DFT-r2SCAN gives Ru-site Sn at the [1$\bar{1}$0] symmetric tilt Σ3 (111) grain boundary in CsCl-type RuAl (0.62 nm² per solute atom) (remark: not checked against measurements) a segregation energy from a substitutional site in bulk RuAl (negative if bound) (most stable site) of -0.03 eV.